Simulation summary

HSE06 on r2SCAN geometries predicts that a Zn atom (bonded to 4 O; 2.68 Å from the defect) at an O vacancy (charge 0; the missing O was bonded to 3 In and 1 Zn; nearest metals In at 1.6 Å, In at 2.1 Å, In at 2.4 Å, Zn at 2.7 Å and In at 3.7 Å) in amorphous In-Zn mixed oxide with a molar In-to-Zn ratio of 2:1 (remark: such values missed their lab check; a learned potential made the glass; it may ionize in a larger cell) has a quadrupole coupling C_Q of ⁶⁷Zn of 35.5 MHz.